DFT results

Crystal & Case & Functional & Remark & Result \\
\hline
clean Si(100)-p(2×2) asymmetric-dimer surface after addition of 13.5 F/nm² & one impact of a neutral 25 eV Ar atom, incident along the normal, on a line that passes 0.72 Å from F 1.0 Å above the top and 1.81 Å from Si 0.2 Å below the top, slab at 0 K & r²SCAN molecular dynamics & one trajectory, not a mean & greatest depth of the Ar (below the host's highest atom, negative above it) -0.92 Å; closest approach of the projectile to any F atom 1.58 Å; closest approach of the projectile to any Si atom 2.74 Å; greatest recoil energy of any of the slab's Si atoms 8.69 eV; greatest recoil energy of any of the slab's F atoms 4.80 eV \\
adsorbate-free monoclinic HfO$_2$(-111) & one impact of a neutral 35 eV Ar atom, incident along the normal, on a line that passes 0.80 Å from O 1.2 Å below the top and 1.59 Å from Hf 1.2 Å below the top, slab at 0 K & r²SCAN molecular dynamics & one trajectory, not a mean & greatest depth of the Ar (below the host's highest atom, negative above it) 1.17 Å; closest approach of the projectile to any Hf atom 1.77 Å; closest approach of the projectile to any O atom 1.62 Å; greatest recoil energy of any of the slab's O atoms 10.39 eV; greatest recoil energy of any of the slab's Hf atoms 4.24 eV \\
Si0.5Ge0.5(100)-(2×1), with one Cl on each dimer atom & one impact of a neutral 25 eV Ar atom, incident along the normal, aimed at a point 0.1 Å from the middle of the widest gap between the top atoms, on a line that passes 1.85 Å from Ge 1.2 Å below the top and 0.23 Å from Ge 2.5 Å below the top, slab at 0 K & r²SCAN molecular dynamics & one trajectory, not a mean & greatest depth of the Ar (below the host's highest atom, negative above it) 1.17 Å; closest approach of the projectile to any Cl atom 2.65 Å; closest approach of the projectile to any Ge atom 1.60 Å; closest approach of the projectile to any Si atom 3.23 Å; greatest recoil energy of any of the slab's Si atoms 0.78 eV; greatest recoil energy of any of the slab's Ge atoms 11.67 eV \\